1. Ir9Zn5GaSi3 (P4mm): r2SCAN bulk elastic modulus 246 GPa